Compound & Symmetry & System & Functional & Remark & Result \\
\hline
Sr2In & I4/mmm & - & DFT (PBEsol) & - & density 4.15 g/cm³; states at Fermi level 0.83 per eV per atom \\
TbScNb2O8 & C2 & - & DFT (PBEsol) & - & largest longitudinal piezoelectric stress coefficient 0.59 C/m²; largest longitudinal piezoelectric strain coefficient 5.5 pC/N; largest longitudinal piezoelectric voltage coefficient 24.5 mV m/N; largest piezoelectric shear coefficient 16.0 pC/N; hydrostatic piezoelectric coefficient 0.2 pC/N; largest coupling of a longitudinal thickness vibration 0.6 % \\
LiGaTiO4 & Imma & - & DFT (r2SCAN) & without LO-TO splitting & highest zone-center phonon 773 cm⁻¹ \\
K5La4Si4O16F & I-4 & - & DFT (r2SCAN) & - & formation energy -3.2 eV per atom \\
HfZnAl & Imma & - & PBEsol with the coupling to phonons & - & Sommerfeld coefficient γ 6.15 mJ/(mol K²) \\
AcBr3 & Cmcm & temperature: 300 & Boltzmann equation in PET-MAD, on a structure that the potential relaxed and DFT didn't & - & share of the lattice thermal conductivity that is tunnelling between modes at 300 K by the Boltzmann equation in a learned potential 15 %; share of the heat-carrying phonons' scattering that is by four-phonon collisions at 300 K by the Boltzmann equation in a learned potential 13 %; free path beyond which half of the heat is carried at 300 K by the Boltzmann equation in a learned potential 8.4 nm \\
Pd5HgSb & P4/mmm & - & DFT (r2SCAN) & - & phonon-limited resistivity at 300 K 9 μΩ cm \\
ScNbB4 & Pmmm & - & DFT (r2SCAN) & - & plasma energy in r2SCAN 3.95 eV; resistivity at 300 K of a square wire 8 nm wide in r2SCAN 31.6 μΩ cm; phonon-limited resistivity at 77 K by Ziman's formula in r2SCAN 0.52 μΩ cm; rise of the phonon-limited resistivity with temperature at 300 K 0.495 % per K; Drude lifetime of the electrons at 300 K in r2SCAN 35.7 fs; ratio of the highest to the lowest resistivity by direction in r2SCAN 1.03 \\